Within PBE, monoclinic In₄AlGa₃P₆As₂ in No. 6 is found to have a density of 4.402 g/cm³, a mean distance to the nearest neighbour of 2.464 Å, a lattice constant a of 7.078 Å, a lattice constant b of 4.089 Å, a lattice constant c of 13.65 Å and a β of the conventional cell of 99.98 °.

Within PBE, monoclinic In₂AlAsN₂ in No. 8 is found to have a density of 5.702 g/cm³, a mean distance to the nearest neighbour of 2.148 Å, a lattice constant a of 19.58 Å, a lattice constant b of 3.489 Å, a lattice constant c of 6.134 Å and a β of the conventional cell of 91.99 °.

Within PBE, tetragonal AlBP₂ in No. 115 is found to have a density of 2.585 g/cm³, a mean distance to the nearest neighbour of 2.126 Å, a mean distance from Al to its 4 nearest neighbours of 2.324 Å and a mean distance from B to its 4 nearest neighbours of 2.060 Å.

Within PBEsol, rhombohedral LiBiHfTiO₆ in No. 146 is found to have a density of 7.401 g/cm³, a mean distance to the nearest neighbour of 2.001 Å, a lattice constant a of 5.471 Å, a lattice constant c of 13.98 Å, a mean distance from Ti to its 3 nearest neighbours of 1.888 Å and a mean distance from Hf to its 3 nearest neighbours of 1.999 Å.

Within PBE+D3(BJ), monoclinic BiSb₃STe₂Se₃ in No. 8 is found to have a density of 6.409 g/cm³, a mean distance to the nearest neighbour of 2.714 Å, a lattice constant a of 14.52 Å, a lattice constant b of 4.049 Å, a lattice constant c of 9.714 Å and a β of the conventional cell of 94.84 °.

Within rev-vdW-DF2, monoclinic W₃MoS₅TeSe₂ in No. 6 is found to have a density of 7.664 g/cm³, a mean distance to the nearest neighbour of 2.460 Å, a lattice constant a of 5.596 Å, a lattice constant b of 3.244 Å, a lattice constant c of 13.05 Å and a β of the conventional cell of 90.98 °.

KAu4Ge2 in I4/mcm was studied in PBE, where its density equals 10.16 g/cm³, its mean distance to the nearest neighbour equals 2.744 Å, its lattice constant a equals 8.938 Å, its lattice constant c equals 7.957 Å and its mean distance from Ge to its 8 nearest neighbours equals 2.863 Å.

Within PBE, MgZnH4Se2O10 in P-1 is found to have a density of 3.362 g/cm³, a mean distance to the nearest neighbour of 1.490 Å, a lattice constant a of 5.397 Å, a lattice constant b of 5.452 Å, a lattice constant c of 7.762 Å and a mean distance from Mg to its 6 nearest neighbours of 2.115 Å.